Calculations on a surface In atom (bonded to 4 O, and to Cl of the adsorbate; 0.9 Å below the adsorbate-free surface's top heavy atom) beside reacted TaCl5 (split into Cl4Ta (on In and O) and Cl (on In)) on pristine bixbyite-type In$_{2}$O$_{3}$(111) (areal coverage of 0.56 per square nanometer) with r2SCAN ΔSCF on r2SCAN+rVV10 geometries (remark: its lab check passed, but had no case like this; its calibration, in a metal, may not carry over; other products may be lower) yield a binding energy E$_{b}$ of the indium 3d5/2 level with respect to the vacuum level of the surface without adsorbates (calibrated to one measured line) of 449.82 eV. With r2SCAN ΔSCF on r2SCAN+rVV10 geometries, we obtain for a surface In atom (bonded to 3 As, and to N of the adsorbate; 0.2 Å below the adsorbate-free surface's top heavy atom) beside the adsorbed product of the step Hf(NMe2)4 → Hf(NMe2)3* + NMe2* on bare InAs(110) (coverage 0.64 per nm²) (remark: its lab check passed, but had no case like this; its calibration, in a metal, may not carry over; the product may have lower forms) a binding energy E$_{b}$ of the indium 3d5/2 level with respect to the vacuum level of the surface without adsorbates (calibrated to one measured line) of 448.66 eV. With PBEsol ΔSCF on r2SCAN+rVV10 geometries, we obtain for an In atom (bonded to 3 Cl, and to Ru of the surface) of intact adsorbed InCl3 on Ru(0001) with 1 ML of H in fcc sites (areal coverage of 0.99 per square nanometer) (remark: its lab check passed, but had no case like this; its calibration, in a metal, may not carry over) an In 3d5/2 core-level binding energy (CLBE, Fermi-level reference, aligned to one measured peak) of 444.02 eV. With r2SCAN ΔSCF on r2SCAN+rVV10 geometries, we obtain for an In atom (in C4H12InN2; bonded to 2 N, and to 2 O of the surface) of the adsorbed product of the step O-H* + In(NMe2)3 → O-In(NMe2)2* + HNMe2 on hydroxylated wurtzite ZnO(0001) surface with 5.6 OH per nm² in bridge sites (areal coverage of 0.92 per square nanometer) (remark: its lab check passed, but had no case like this; the slab has an unscreened polarization field; the slab's own field lowers the top's lines by roughly 0.2 eV against the substrate's; its calibration, in a metal, may not carry over; the product may have lower forms) a binding energy E$_{b}$ of the indium 3d5/2 level with respect to the vacuum level of the surface without adsorbates (calibrated to one measured line) of 446.97 eV.